r2SCAN+rVV10 predicts that Ag2CrVSe4 [Cm] has a heat of formation of -0.60 eV/atom.
r²SCAN predicts that Fe3CoRh4 [#123] has a heat of formation of -0.18 eV/atom.
r2SCAN+rVV10 predicts that Cs2Ge2SiO7 [#1] has a heat of formation of -2.21 eV/atom.
HSE gives MgGaSiN3 [#4] a heat of formation of -1.01 eV/atom.
r2SCAN+U predicts that Ba6Cm2Mo3O18 [#148] has a heat of formation of -2.89 eV/atom.
HSE06+D3 gives N2O3 [#19] a heat of formation of 0.04 eV/atom.
r²SCAN predicts that Cu2Mo4O13 [#2] (no spin) has a heat of formation of -1.81 eV/atom.
r²SCAN gives Ta3Mn3N [#109] a heat of formation of -0.51 eV/atom.
r2SCANh gives PtSb32O47 [#1] a heat of formation of -1.34 eV/atom.
r²SCAN predicts that BeCN2 [#122] has a heat of formation of -0.53 eV/atom.
r²SCAN gives AgBi2CuCl8 [#13] a heat of formation of -0.94 eV/atom.
r²SCAN predicts that Nb4W4CuHg [#12] has a heat of formation of 0.02 eV/atom.
HSE gives CaGeN2 [P3m1] a heat of formation of -0.29 eV/atom.
HSE predicts that K2Zn(SeO4)2·6H2O [#14] has a heat of formation of -1.15 eV/atom.
r²SCAN predicts that Ba3Pd7B2 [#166] has a heat of formation of -0.54 eV/atom.
r²SCAN gives Re27N8 [#187] (no spin) a heat of formation of -0.07 eV/atom.
r2SCAN+rVV10 gives Sr4LaSbTe2Se2 [#160] a heat of formation of -2.03 eV/atom.
HSE predicts that BiFe(BO3)2 [#148] has a heat of formation of -1.99 eV/atom.
r2SCAN+rVV10 gives Bi12NbO20 [#197] a heat of formation of -1.49 eV/atom.
r²SCAN predicts that TiAs [#194] has a heat of formation of -1.02 eV/atom.
r²SCAN gives Sn5As6 [#166] a heat of formation of -0.02 eV/atom.
r2SCAN+rVV10 gives Li2MgBr4 [I4/mmm] a heat of formation of -1.69 eV/atom.
r2SCAN+rVV10 gives Ba3Sr6In2As6Te3 [#39] a heat of formation of -1.43 eV/atom.
r2SCAN+rVV10 gives Sr2IrSi [#160] a heat of formation of -0.59 eV/atom.